Calculated properties

Formula; Space group; Case; Theory; Result
InGaZnO4(11-20) slab; R3m; 8.2 Å film; DFT (LDA); "mean nearest-neighbor separation 1.924 angstrom; vertical distance between the film's topmost and bottommost nuclei 6.750 angstrom; closest atom–atom distance 1.834 angstrom"
AlB2; -; (11-20) slab, about 8 Å thick, with Mg for the outermost Al; DFT-PBEsol; "mean nearest-neighbor separation 1.885 angstrom; thickness between the outermost atoms 6.683 angstrom; substituent–host NN distance in the slab 2.474 angstrom"